Computed values

alpha-HgI2, biaxial ε_∥ = +2.4%, (001) plane; PBE+D3(BJ); total energy per atom referenced to zero strain: 2.546 meV atom⁻¹; mean in-plane stress (negative in compression): 0.419 GPa
InScSiGeO7 (#1), biaxial ε_∥ = +2.4%, (001) plane; PBEsol; total energy per atom referenced to zero strain: 8.803 meV atom⁻¹; mean in-plane stress (negative in compression): 4.704 GPa